Compound, System, Functional, Remark, Result
a-InGaZnO₄ (cooling rate 270 K/ps), "O atom (bonded to 2 In and 1 Zn at 1.88 to 2.10 Å), pristine structure from quench run 8", r²SCAN, such values missed their lab check; a learned potential made the glass, ¹⁷O quadrupole coupling C_Q (eQV_zz/h) 4.34 MHz; asymmetry parameter η of the electric field gradient tensor 0.17
amorphous phase of In-Ga-Zn-O with 3:2:1 cation stoichiometry, "O atom (bonded to 3 In and 1 Ga at 1.86 to 2.41 Å), pristine structure from quench run 2", HSE06 on r2SCAN geometries, such values missed their lab check; a learned potential made the glass, ¹⁷O quadrupole coupling C_Q (eQV_zz/h) -3.12 MHz
amorphous phase of In-Ga-Zn-O with 2:1:1 cation stoichiometry, "O atom (bonded to 1 In, 1 Ga and 2 Zn at 1.88 to 2.40 Å), pristine structure from quench run 3", r2SCAN with semicore states, such values missed their lab check; a learned potential made the glass, ¹⁷O quadrupole coupling C_Q (eQV_zz/h) 3.85 MHz
In-Ga-O in the amorphous phase (In:Ga at. ratio 1:5), "O atom (bonded to 3 Ga; 2.70 Å from the defect) at an O vacancy holding one H (charge +1; as H on metal; the missing O was bonded to 3 Ga; nearest metals Ga at 1.8 Å, Ga at 1.8 Å, Ga at 2.2 Å, Ga at 3.5 Å and Ga at 3.9 Å)", HSE06 on r2SCAN geometries, such values missed their lab check; a learned potential made the glass, ¹⁷O quadrupole coupling C_Q (eQV_zz/h) 5.32 MHz
a-Ga₂O₃, "O atom (bonded to 3 Ga at 1.86 to 1.94 Å) (the 2nd highest in coupling of 3 such), pristine structure from quench run 2", LAK on r2SCAN geometries, such values missed their lab check; a learned potential made the glass, ¹⁷O quadrupole coupling C_Q (eQV_zz/h) 5.40 MHz
amorphous phase of In-Ga-Zn-O with 10:1:1 cation stoichiometry, "O atom (bonded to 3 In; 3.45 Å from the defect) at an O vacancy (charge 0; the missing O was bonded to 3 In; nearest metals In at 1.5 Å, In at 1.9 Å, In at 2.6 Å, In at 3.0 Å and In at 3.5 Å)", LAK on r2SCAN geometries, such values missed their lab check; a learned potential made the glass, ¹⁷O quadrupole coupling C_Q (eQV_zz/h) 4.76 MHz